Computed values

| formula | method | remark | reaction energy (each species adsorbed separately) [eV] |
|---|---|---|---|
| reaction MoCpN* → Mo(Cp)* + N* on Mo(110) | RPBE//rev-vdW-DF2 | this method puts whole depositions too far uphill | 0.41 |